First-principles data

formula	system	functional	remark	isotropic hyperfine interaction constant of the ¹⁷O nucleus [MHz]	smallest-magnitude principal component of the oxygen-17 hyperfine interaction [MHz]	¹⁷O hyperfine coupling Ayy (intermediate-magnitude principal value) [MHz]	largest-magnitude ¹⁷O A-tensor principal component [MHz]
reduced-density amorphous InGaZnO4 (ρ = 5.24 g cm⁻³)	O atom (neighbours Ga at 1.91 Å (which has 3 O), Zn at 1.92 Å (4 O), Zn at 1.94 Å (3 O), Zn at 2.09 Å (4 O); 2.81 Å from the defect) at an O vacancy (charge +1; the missing O was bonded to 1 In, 1 Ga and 1 Zn; nearest metals Ga at 1.6 Å, Zn at 2.4 Å, In at 3.3 Å, Zn at 3.3 Å and Zn at 3.4 Å)	r²SCAN	not checked against measurements; a learned potential made the glass; this form is never the stable one in HSE06	-66.9	-54.2	-54.4	-92.0